First-principles data

r²SCAN predicts that BaNbVO6 (P3) has a single-axis rms displacement u$_{rms}$ (Ba, 298 K) of 0.108 angstrom, a single-axis rms displacement u$_{rms}$ (Nb, 298 K) of 0.081 angstrom, a single-axis rms displacement u$_{rms}$ (V, 298 K) of 0.084 angstrom and a single-axis rms displacement u$_{rms}$ (O, 298 K) of 0.106 angstrom.

r2SCAN+rVV10 gives bilayer CdCl(OH) an ideal work of separation of 0.239 J/m².

r²SCAN gives Ca$_9$In$_4$ (I4/m) a C66 of 7.0 GPa.

r²SCAN predicts that Y$_2$P$_4$O$_{13}$ (C222$_1$) has a single-axis rms displacement u$_{rms}$ (Y, 298 K) of 0.075 angstrom, a single-axis rms displacement u$_{rms}$ (P, 298 K) of 0.077 angstrom and a single-axis rms displacement u$_{rms}$ (O, 298 K) of 0.111 angstrom.